Calculations on a surface Si atom (bonded to 3 Si, and to F of the adsorbate; 2.1 Å below the adsorbate-free surface's top heavy atom) beside reacted ClF3 (split into Cl (on Si), 2 × F (on Si) and Cl2FSi (with Cl2Si from the slab, with no bond to the surface)) on chlorine-terminated silicon (111) with one chlorine atom on each outermost silicon atom (θ = 0.87 nm⁻²) with PBEsol ΔSCF on r2SCAN+rVV10 geometries (remark: other products may be lower) yield a Si 2p3/2 binding energy (referenced to the vacuum level of the adsorbate-free surface, calibrated to one measured line) of 105.92 eV and a XPS chemical shift of Si 2p3/2 from the substrate component of 0.78 eV. Calculations on a surface Si atom (bonded to 4 Ni, and to F of the adsorbate; 0.1 Å below the adsorbate-free surface's top heavy atom) beside intact adsorbed TaF5 on bare NiSi(010), in the setting Pnma, whose b is the shortest axis (coverage 0.89 per nm²) with RPBE ΔSCF on r2SCAN+rVV10 geometries (remark: its lab check passed, but had no case like this; the thin slab distorts; the surface is metastable, as it has a lower form; partly dissociated, with a bond stretched by over 18%; at best metastable, as a reacted form is lower) yield a Si 2p3/2 binding energy (referenced to the Fermi level, calibrated to one measured line) of 100.60 eV and a XPS chemical shift of Si 2p3/2 from the substrate component of 0.92 eV.